Simulation summary

According to DFT (r2SCAN), LaAuGa4 [P2_1/m] has an elastic constant C11 of 134 GPa, an elastic constant C12 of 69.5 GPa, an elastic constant C13 of 47.8 GPa, an elastic constant C22 of 115 GPa, an elastic constant C23 of 38.2 GPa and an elastic constant C33 of 133 GPa.
At the r²SCAN+rVV10 level, SrSn3Se4 [Cmmm] shows a ΔH_f of -0.89 eV atom⁻¹.
At the DFT (r2SCAN) level, Y6AuSe3S2 [C2/m] (remark: metallic, and in good metals electrons carry most of the heat) shows a bulk-to-shear modulus ratio of 1.69, a compressional wave velocity of 4.77 km s⁻¹, a transverse wave speed c_T of 2.74 km s⁻¹, a Debye sound velocity v_D of 3.05 km s⁻¹, a Θ_D of 317 K and a κ_ph,min of 0.70 W/m·K.
At the r²SCAN+rVV10 level, CoPt3Te8 [C2/m] shows a bulk resistivity times mean free path along the axis where the product is largest of 43.6 ×10⁻¹⁶ Ω m².
At the DFT (r2SCAN) level, Sc4IrZnGa2 [R-3m] shows a ΔH_f of -0.72 eV atom⁻¹.
According to r²SCAN+U shifted to the HSE06 gap, TlCr3O8 [P-3] has a photon energy at which the direct absorption coefficient reaches 1 μm⁻¹ of 3.17 eV, a calculated absorption onset energy minus bandgap of 0.12 eV, a photon energy at which the direct absorption coefficient reaches 10 μm⁻¹ of 3.23 eV, an optical absorption coefficient for vertical transitions at a wavelength of 589 nm of 0.00 per μm and an ideal solar cell efficiency η (thickness L = 0.5 μm, direct absorption) of 2.9 %.
According to r²SCAN+U shifted to the HSE06 gap, MnZrTaO6 [P42nm] has a n_∞ of 2.16, an optical permittivity ε_opt of 4.67, a n at 589 nm of 2.23, a long-wavelength birefringence of 0.193, a birefringence value (Δn) at λ = 589 nm of 0.210 and an Abbe coefficient of 19.
According to r²SCAN+U+rVV10, K3NaCr2Cl9 [P-3m1] has a ΔH_f of -1.82 eV atom⁻¹.
At the hybrid DFT (HSE06) level, C2H12O4S [P2_1/c] shows a calculated electronic band gap of 6.38 eV.
According to DFT (r2SCAN), MgTiRhAl [F-43m] has a first-neighbor distance r(Mg–Al) of 2.70 angstrom, a first-neighbor distance r(Mg–Ti) of 2.70 angstrom and a first-neighbor distance r(Ti–Rh) of 2.70 angstrom.
At the DFT (r2SCAN) level, V6IrAs [Pm-3] shows a calculated electronic band gap of 0.00 eV.
According to DFT (r2SCAN), MoRu3 [P6_3/mmc] has an elastic shear modulus of 172 GPa, an E of 439 GPa, a lateral contraction ratio ν of 0.27, a ρ_calc of 11.9 g/cm^3, a bulk modulus under hydrostatic loading of 321 GPa and an A_U of 0.04.
At the DFT (r2SCAN) level, ScIn [P4/mmm] shows an electric field gradient (EFG) V_zz at scandium nuclei of 1.19 ×10²¹ V/m², an EFG asymmetry (Sc) of 0.00, a Sc NQCC (absolute value) of 6.32 MHz, a maximum scandium nuclear quadrupole resonance (NQR) frequency of 1.35 MHz, an electric field gradient (EFG) V_zz at indium nuclei of -13.5 ×10²¹ V/m² and an EFG asymmetry (In) of 0.00.
According to DFT (r2SCAN), ScInS2 [P63/mmc] has a hydrostatic pressure coefficient of the energy gap of -46.8 meV/GPa, a calculated band-gap deformation potential dE_g/d ln V of 2.43 eV, a calculated derivative of the smallest direct gap with respect to ln V of 2.62 eV and a bulk modulus under hydrostatic loading of 51.9 GPa.
According to DFT (r2SCAN), Nb4In2CN [P-3m1] has a bare conduction-electron plasma energy E_p of 4.35 eV, a smallest principal Drude plasma energy ħω_p of 2.59 eV, a lowest plasmon frequency of 16.93 eV, a total solar absorptance of an opaque surface of 44 %, a T_vis of a 10 nm film of 25 % and a spectral width of the indefinite-permittivity range of 0.00 eV.
According to r²SCAN+rVV10, the 155Gd Mössbauer spectrum of C5H11GdO8 [P2_1/m] has a δ(Gd) relative to the SmPd3 source of 0.55 mm/s, a Gd quadrupole coupling constant of 4.59 mm/s, an electric field gradient (EFG) V_zz at gadolinium nuclei of 10.4 ×10²¹ V/m² and an EFG asymmetry (Gd) of 0.32.
According to r²SCAN+rVV10, Cs2HgGaI3 [Immm] has a reflectance at a wavelength of 450 nm of 14 %, a reflectance at a wavelength of 550 nm of 15 %, a reflectance at a wavelength of 633 nm of 25 % and a reflectance at a wavelength of 650 nm of 27 %.
According to r²SCAN+rVV10, β-cadmium indium selenide [I-4] has an occupation n_4d per Cd atom of 10, a centre of gravity of the occupied Cd 4d states with respect to the top of the valence band of -7.81 eV, an occupation n_5s per In atom of 1.0, a centre of gravity of the occupied In 5s states with respect to the top of the valence band of -5.76 eV, an occupation n_5p per In atom of 1.6 and an occupation n_4p per Se atom of 4.7.
At the r²SCAN+U+rVV10 level, RbNiCoCl6 [P312] shows a calculated electronic band gap of 2.18 eV.
According to DFT (r2SCAN), Ca4GeN4 [P-1] has an elastic constant C44 of 46.4 GPa, an elastic constant C55 of 48.4 GPa, an elastic constant C66 of 63.5 GPa, an elastic constant C14 of -5.6 GPa, an elastic constant C15 of 12.9 GPa and an elastic constant C16 of -7.6 GPa.
According to r²SCAN+rVV10, Na3Tl2TaSe6 [C2/m] has an average imaginary part of the interband relative permittivity (800–2500 nm) of 14.
According to DFT (r2SCAN), Sr2Cu15Ga2 [R-3m] has an occupation n_3d per Cu atom of 9.8, a mean energy of the filled copper 3d states measured from the Fermi level of -3.08 eV, an occupation n_4s per Ga atom of 1.4, a mean energy of the filled gallium 4s states measured from the Fermi level of -6.47 eV, an occupation n_4p per Ga atom of 2.7 and a mean energy of the filled gallium 4p states measured from the Fermi level of -3.93 eV.
At the DFT (r2SCAN) level, Sc4CuAl3 [P4/mmm] shows an atomic volume of 18.8 Å³/atom.
At the DFT (r2SCAN) level, TlLa2ScO6 [P2_1/c] shows a mean Tl Bader volume of 15.0 Å^3, a mean La Bader volume of 18.4 Å^3, a mean Sc Bader volume of 8.2 Å^3 and a mean O Bader volume of 13.7 Å^3.